Simulation summary

monoclinic HfO2 [P21/c], Os on Hf's site, net spin 1 μB at charge +3 and 2 μB at charge +2
functional: DD-r²SCAN
remark: the host itself traps this carrier about as well
charge-state transition level (3+/2+) referenced to the VBM: 0.69 eV
charge-state transition level (3+/2+) under the CBM: 5.89 eV

alpha-quartz SiO2, nitrogen at an interstitial site, spin magnetic moments of 1 and 0 μB in charge states -2 and -3, respectively, metastable in charge state -3
functional: HSE
remark: one charge is never the lowest (negative U); an unsure charge correction
charge-state transition level (2-/3-) referenced to the VBM: 6.73 eV
charge-state transition level (2-/3-) under the CBM: 1.09 eV

wurtzite GaN [P63mc], interstitial F
functional: r²SCAN with HSE06 band edges + a polaron self-interaction correction
remark: a lower state may be missing; a charge may not be stable; the host's gap may be too narrow
charge-state transition level (+/0) referenced to the VBM: 0.59 eV
charge-state transition level (+/0) under the CBM: 2.62 eV
charge-state transition level (0/-) referenced to the VBM: 0.69 eV
charge-state transition level (0/-) under the CBM: 2.52 eV

free-standing 2H-MoSe2 monolayer with Se at the Mo site
functional: r²SCAN+rVV10
remark: such values missed their lab check
charge-state transition level (+/0) referenced to the VBM: 0.07 eV
charge-state transition level (+/0) under the CBM: 1.50 eV
vacuum-referenced (+1/0) charge transition level: -5.51 eV
charge-state transition level (0/-) referenced to the VBM: 1.09 eV
charge-state transition level (0/-) under the CBM: 0.48 eV
vacuum-referenced (0/-1) charge transition level: -4.49 eV

aluminum arsenide AlAs, beryllium replacing aluminum
functional: HSE06 + a hydrogenic model with r²SCAN's band mass
remark: not checked against measurements
charge-state transition level (0/-) referenced to the VBM: 0.10 eV
charge-state transition level (0/-) under the CBM: 1.99 eV

Si2N2O [Cmc21], Zn on Si's site, in its lowest form at each charge
functional: DD-r²SCAN
remark: not checked against measurements
charge-state transition level (-/2-) referenced to the VBM: 2.86 eV
pressure coefficient of the energy separation from the VBM up to the (-1/-2) level: 18 meV/GPa
d[E_C − ε(-1/-2)]/dP: 45 meV/GPa

interstitial O in amorphous In-Ga-Zn oxide (In:Ga:Zn = 2:3:1), at a site where it rests at charge 0 as a peroxide ion, with O bonded to In at 2.11 Å, In at 2.17 Å, and O bonded to In at 2.12 Å, In at 2.12 Å
functional: HSE
remark: a learned potential made the glass; not checked against measurements, and a related check on crystals missed; one site in one model
charge-state transition level (0/2-) referenced to the VBM: 1.19 eV

rhombohedral Sb2Te3, gallium replacing antimony
functional: r²SCAN+rVV10 with HSE06 band edges
remark: an unsure finite-size correction; spin-orbit coupling matters here, and is left out; a charge may not be stable; this method missed its lab check
charge-state transition level (0/-) referenced to the VBM: 0.14 eV
charge-state transition level (0/-) under the CBM: 0.29 eV
charge-state transition level (-/2-) referenced to the VBM: 0.19 eV
charge-state transition level (-/2-) under the CBM: 0.24 eV

Ag on B's site in free-standing monolayer h-BN
functional: dielectric-dependent range-separated hybrid r²SCAN
remark: such values missed their lab check
charge-state transition level (+/0) referenced to the VBM: 0.90 eV
vacuum-referenced (+1/0) charge transition level: -6.95 eV
charge-state transition level (0/-) referenced to the VBM: 4.50 eV
vacuum-referenced (0/-1) charge transition level: -3.35 eV
charge-state transition level (-/2-) referenced to the VBM: 6.94 eV
vacuum-referenced (-1/-2) charge transition level: -0.90 eV

anosovite-type Ta3N5, fluorine replacing nitrogen, site 8f (3 × Ta, mean bond length 2.01 Å)
functional: DD-RSH-CAM + a hydrogenic model with r²SCAN's band mass
charge-state transition level (2+/+) referenced to the VBM: 2.29 eV
charge-state transition level (2+/+) under the CBM: 0.01 eV
charge-state transition level (+/0) referenced to the VBM: 2.30 eV
charge-state transition level (+/0) under the CBM: 0.00 eV

ordered In0.125Al0.875N [Cm], hydrogen replacing nitrogen, ordered alloy, Wyckoff 4b, NN: 3 Al + 1 In, d_avg = 1.92 Å
functional: HSE
remark: the host's gap may be too narrow
charge-state transition level (2+/0) referenced to the VBM: 2.48 eV
charge-state transition level (2+/0) under the CBM: 2.07 eV

bixbyite In2O3, beryllium replacing indium, Wyckoff 24d, CN = 6 (O), d_avg = 2.19 Å
functional: DD-RSH-CAM
remark: the host's gap may be too wide; this method missed its lab check
charge-state transition level (3+/2+) referenced to the VBM: 1.54 eV
charge-state transition level (3+/2+) under the CBM: 2.14 eV
charge-state transition level (2+/+) referenced to the VBM: 1.97 eV
charge-state transition level (2+/+) under the CBM: 1.70 eV
charge-state transition level (+/-) referenced to the VBM: 2.37 eV
charge-state transition level (+/-) under the CBM: 1.30 eV

free-standing 1T-ZrS2 monolayer with S at the Zr site
functional: r²SCAN+rVV10
remark: an unsure charge correction; such values missed their lab check
charge-state transition level (2+/0) referenced to the VBM: -0.13 eV
charge-state transition level (2+/0) under the CBM: 1.67 eV
vacuum-referenced (+2/0) charge transition level: -6.93 eV

beta-Si3N4 [P63/m], Rh on Si's site, net spin 1 μB at charge -2 and 0 μB at charge -3, in a metastable form at charge -2
functional: r²SCAN
remark: one charge is never the lowest (negative U); the spin is unsure; this method missed its lab check
charge-state transition level (2-/3-) referenced to the VBM: 3.82 eV
charge-state transition level (2-/3-) under the CBM: 1.16 eV

t-Te, aluminum at an interstitial site
functional: DD-RSH-CAM
remark: an unsure finite-size correction; a lower state may be missing; spin-orbit coupling matters here, and is left out; this method missed its lab check
charge-state transition level (+/0) referenced to the VBM: 0.35 eV
charge-state transition level (+/0) under the CBM: 0.10 eV

diamond (C), fluorine on a lattice site, most stable configuration of each charge state
functional: DD-r²SCAN
charge-state transition level (0/-) referenced to the VBM: 3.80 eV
pressure coefficient of the energy separation from the VBM up to the (0/-1) level: 2 meV/GPa
d[E_C − ε(0/-1)]/dP: 4 meV/GPa

wurtzite AlN [P63mc], Cr on Al's site, in its lowest form at each charge
functional: r²SCAN
remark: not checked against measurements
charge-state transition level (+/0) referenced to the VBM: 2.24 eV
pressure coefficient of the energy separation from the VBM up to the (+1/0) level: 11 meV/GPa
d[E_C − ε(+1/0)]/dP: 31 meV/GPa

yttrium aluminum nitride YAl3N4 [Cm], molybdenum replacing yttrium, chemically ordered alloy
functional: r²SCAN with HSE06 band edges
remark: less sure for a partly filled d or f shell; the host's gap may be too narrow
charge-state transition level (2+/+) referenced to the VBM: 2.03 eV
charge-state transition level (2+/+) under the CBM: 1.68 eV
charge-state transition level (+/0) referenced to the VBM: 2.98 eV
charge-state transition level (+/0) under the CBM: 0.73 eV

gallium arsenide GaAs, tellurium replacing arsenic
functional: r²SCAN with HSE06 band edges + a hydrogenic model with r²SCAN's band mass
remark: spin-orbit coupling matters here, and is left out; this method missed its lab check
charge-state transition level (+/0) referenced to the VBM: 1.35 eV
charge-state transition level (+/0) under the CBM: 0.01 eV
observed: GaAs (F-43m): defect level below the conduction band 5.786 meV, or 0.005786 eV (for Te, donor, As site); GaAs (zincblende, F-43m): defect level below the conduction band 0.0058 eV (for Te, donor)

free-standing 1T-SnS2 monolayer with Sb at the S site
functional: rev-vdW-DF2
remark: such values missed their lab check
charge-state transition level (0/-) referenced to the VBM: 1.03 eV
charge-state transition level (0/-) under the CBM: 0.45 eV
vacuum-referenced (0/-1) charge transition level: -5.91 eV

ordered Sc0.125Al0.875N [Cm], silver replacing scandium, chemically ordered alloy
functional: HSE
remark: less sure for a partly filled d or f shell; the host's gap may be too narrow
charge-state transition level (+/0) referenced to the VBM: 1.30 eV
charge-state transition level (+/0) under the CBM: 4.07 eV
charge-state transition level (0/-) referenced to the VBM: 1.96 eV
charge-state transition level (0/-) under the CBM: 3.42 eV
charge-state transition level (-/2-) referenced to the VBM: 2.61 eV
charge-state transition level (-/2-) under the CBM: 2.76 eV

zinc-blende BP [F-43m], H on P's site
functional: G0W0@r²SCAN + r²SCAN relaxation energies
remark: a charge may not be stable; not converged with the cell's size; not checked against measurements
charge-state transition level (2+/+) referenced to the VBM: 0.10 eV

Ni on S's site in free-standing monolayer 2H-MoS2
functional: dielectric-dependent range-separated hybrid r²SCAN
remark: such values missed their lab check
charge-state transition level (+/0) referenced to the VBM: 0.50 eV
charge-state transition level (+/0) under the CBM: 2.25 eV
vacuum-referenced (+1/0) charge transition level: -6.16 eV
charge-state transition level (0/-) referenced to the VBM: 2.25 eV
charge-state transition level (0/-) under the CBM: 0.50 eV
vacuum-referenced (0/-1) charge transition level: -4.41 eV

diamond cubic Si [Fd-3m], Pd on Si's site, net spin 0 μB at charge +2 and 1 μB at charge +1
functional: HSE
charge-state transition level (2+/+) referenced to the VBM: 0.04 eV
charge-state transition level (2+/+) under the CBM: 1.10 eV
observed: Si (Fd-3m): defect level above the valence band 0.14 eV (single crystal, for Pd, double donor, substitutional)

W on Se's site beside a vacancy of Se across the layer in free-standing monolayer 2H-WSe2
functional: r²SCAN+rVV10
remark: such values missed their lab check
charge-state transition level (2+/+) referenced to the VBM: -0.60 eV
charge-state transition level (2+/+) under the CBM: 2.30 eV
vacuum-referenced (+2/+1) charge transition level: -5.94 eV
charge-state transition level (+/0) referenced to the VBM: 0.22 eV
charge-state transition level (+/0) under the CBM: 1.48 eV
vacuum-referenced (+1/0) charge transition level: -5.12 eV

O2 on Se's site in free-standing monolayer InSe
functional: r²SCAN+rVV10
remark: the carrier is lower when delocalised; one charge is never the lowest in HSE06 (negative U); such values missed their lab check
charge-state transition level (0/-) referenced to the VBM: 2.40 eV
charge-state transition level (0/-) under the CBM: -0.33 eV
vacuum-referenced (0/-1) charge transition level: -3.87 eV
charge-state transition level (-/2-) referenced to the VBM: 2.14 eV
charge-state transition level (-/2-) under the CBM: -0.07 eV
vacuum-referenced (-1/-2) charge transition level: -4.12 eV

rhombohedral YOF, boron replacing fluorine
functional: r²SCAN with HSE06 band edges
remark: the carriers may be the host's own; a charge may not be stable; the host's gap may be too narrow
charge-state transition level (2-/3-) referenced to the VBM: 5.87 eV
charge-state transition level (2-/3-) under the CBM: 0.77 eV

rutile TiO2 [P42/mnm], interstitial K
functional: HSE
remark: a lower state may be missing; the host's gap is unsure; this method missed its lab check
charge-state transition level (+/0) referenced to the VBM: 3.15 eV
charge-state transition level (+/0) under the CBM: 0.26 eV

Al dissolved interstitially in a-SiCN:H with 39% H, mean of per-cell minimum-energy sites
functional: PBEsol on r²SCAN geometries
remark: not checked against measurements; the glass is a bond-switching model; charge or spin leaves the guest in some cells
charge-state transition level (+/0) referenced to the VBM: 2.30 eV

zinc indium gallium oxide ZnInGaO4 [R3m], lead replacing indium
functional: HSE
remark: spin-orbit coupling matters here, and is left out; the host's gap may be too narrow; this method missed its lab check
charge-state transition level (+/-) referenced to the VBM: 2.67 eV
charge-state transition level (+/-) under the CBM: 0.36 eV

ferroelectric LiNbO3, aluminum replacing lithium
functional: DD-RSH-CAM
charge-state transition level (2+/+) referenced to the VBM: 5.17 eV
charge-state transition level (2+/+) under the CBM: 1.13 eV

zinc-blende ZnSe [F-43m], B on Zn's site
functional: DD-RSH-CAM
remark: a charge may not be stable; this method missed its lab check
charge-state transition level (+/-) referenced to the VBM: 2.98 eV
charge-state transition level (+/-) under the CBM: 0.10 eV